At the HSE06 level, a Sc substitutional on Si complexed with F at an interstitial site (Sc(Si)–F(i)) in 4H-silicon carbide (ground-state structure at each charge state q) (remark: not checked against measurements) shows a (+/0) charge transition level above the VBM of 0.46 eV, a rate of change with pressure of ET − EV for the (+1/0) level of 7 meV/GPa and a linear pressure coefficient of E_CBM − ε(+1/0) of -4 meV/GPa.

According to DD-r2SCAN, a La substitutional on Hf complexed with a Mg substitutional on Hf (La(Hf)–Mg(Hf)) in polar orthorhombic hafnium oxide [Pca21, No. 29] (ground-state structure at each charge state q) (remark: its two charges lie on unlike sites or axes; not checked against measurements) has a (0/-) charge transition level above the VBM of 1.37 eV, a rate of change with pressure of ET − EV for the (0/-1) level of -8 meV/GPa and a linear pressure coefficient of E_CBM − ε(0/-1) of 19 meV/GPa.